Simulation summary

chromium-doped wurtzite AlN (4.17% of cation sites), stress-free, one quasi-random Al46Cr2N48 cell, uniform polarization reversal through the layered hexagonal structure by r²SCAN+rVV10 => mean anion displacement between the two polarization states, relative to the cations 1.161 Å, average dynamical charge per anion along the switching path -2.98 e
Pca2₁ ZrO₂ with 3.12% Be on cation sites, compensated by vacancies on 1.56% of O sites, stress-free, one quasi-random Zr31BeO63 cell, uniform polarization reversal with the polar and spacer layers swapping roles by r²SCAN+rVV10 => mean anion displacement between the two polarization states, relative to the cations 0.498 Å, average dynamical charge per anion along the switching path -2.02 e
polar orthorhombic (Pca21) HfO2 with Zr on 25% of the cation sites, stress-free, one quasi-random Hf24Zr8O64 cell, uniform polarization reversal with the polar and spacer layers swapping roles by r²SCAN+rVV10 => mean anion displacement between the two polarization states, relative to the cations 0.573 Å, average dynamical charge per anion along the switching path -1.95 e
polar o-Hf₀.₅Zr₀.₅O₂ co-doped with cation-site Sc (6.25%) and anion-site F (3.12%), stress-free, one quasi-random Hf15Zr15Sc2O62F2 cell, uniform polarization reversal with the polar and spacer layers swapping roles by r²SCAN+rVV10 => mean anion displacement between the two polarization states, relative to the cations 0.563 Å, average dynamical charge per anion along the switching path -1.92 e